When a (001)-oriented slab of MnO2 (about 10 Å thick, with Se for the outermost O) is calculated with hybrid DFT (HSE06), the computed bandgap energy is 0.0 eV. We ran hybrid DFT (HSE06) on the (100) surface plane of ScNbPt2Sn2 [Pmn21] (4.4 Å film) and found that its computed bandgap energy is 0.4 eV. We ran hybrid DFT (HSE06) on Cs2PoCl2Br4 [I4/mmm] and found that its computed bandgap energy is 3.6 eV. When AcLa2O4I [P4/mmm] is calculated with DFT-PBEsol, the computed bandgap energy is 2.7 eV. When CaSnTeO6 [P312] is calculated with evGW0@r2SCAN, the computed bandgap energy is 5.5 eV. We ran hybrid DFT (HSE06) on Zr2V3Pt [P63/mmc] and found that its computed bandgap energy is 0.0 eV. When the (100) surface plane of SrMgZnGe2 [I-4m2] (6.6 Å film) is calculated with hybrid DFT (HSE06), the computed bandgap energy is 0.0 eV. When Zr6FeAs2 [P-62m] is calculated with mBEEF, the computed bandgap energy is 0.0 eV.